SiO₂(101) (α-cristobalite, 4.9 NH₂/nm²), band of the Si-N stretch of NH2 bonded to Hf and Si (2 modes per cell) at the reacting site after the step N-H* + HfCl4 → N-HfCl3* + HCl, 1.6 nm² cell by DFT (PBEsol) (remark: such values missed their lab check in r2SCAN+rVV10; one of several forms of this termination; the product may have lower forms) => intensity-weighted average harmonic wavenumber 813 1/cm